First-principles data

| Formula | Case | Theory | Remark | E^f (q = -1) [eV] |
|---|---|---|---|---|
| fluorine interstitial (F_i) in a-In-Ga-Zn-O with In:Ga:Zn = 3:1:2 | at a site where it rests at charge -1 as a fluoride ion, with F bonded to Zn at 2.02 Å, Zn at 2.07 Å, In at 2.31 Å, Fermi level at the conduction band minimum, against ½F2 | DD-PBE0 | a learned potential made the glass; not checked against measurements; one site in one model | -3.27 |